Simulation summary

According to r2SCAN+rVV10, an NbOI2-type monolayer of NbOCl2 (at +4% strain along the metal-oxygen chain axis with the other axis held, uniform polarization reversal at fixed lattice, s is the path length over all atoms) (remark: not checked against measurements) has an energy relative to the start at s = 0.08 Å of 10.4 meV per 8-atom cell, an energy relative to the start at s = 0.18 Å of 106.80 meV per 8-atom cell, an energy relative to the start at s = 0.27 Å of 185.80 meV per 8-atom cell, an energy relative to the start at s = 0.41 Å of 52.9 meV per 8-atom cell and an energy relative to the start at s = 0.51 Å of 25.9 meV per 8-atom cell.
According to r2SCAN-D4/SMD//B3LYP-D4 with 12 explicit outer waters, [Ga(C5H7O2)(H2O)4]²⁺(aq) ⇌ [Ga(C5H7O2)(OH)(H2O)3]⁺(aq) + H⁺(aq) (ligand, in any protonation state: acetylacetonate) (remark: the same calculation in ωB97M-V/SMD missed its lab check; the method's mean absolute error on like measurements is 2.6 log units) has an ionisation constant pKa at 25 °C of 3.3.
At the PBEsol level, wurtzite GaN with Gd on 33.3% of the cation sites (stress-free, one quasi-random Ga32Gd16N48 cell, single domain) (remark: not checked against measurements) shows an elastic modulus C11 of 217 GPa, an elastic modulus C12 of 117 GPa, an elastic modulus C13 of 112 GPa, an elastic modulus C33 of 210 GPa and an elastic modulus C44 of 55 GPa.
At the one-shot HSE06 on r2SCAN+rVV10 orbitals and geometries level, a free-standing Hf0.5Zr0.5O2 slab (parent phase: polar orthorhombic Pca21, orientation: (011), cation layers: 8) (polarization along c, alternating Hf and Zr planes, 3 O per 37 Å² cell on each surface replaced by 2 F each) (remark: not checked against measurements; includes the effect of the field from its faces' net charge) shows a slab excess energy over the bulk crystal and isolated HF and H2O at 0 K, divided by the combined area of both faces of -0.705 J/m2 and a relative energy ΔE with the bulk m-phase (P21/c) and isolated HF and H2O at 0 K as reference states of -139.9 meV per cation.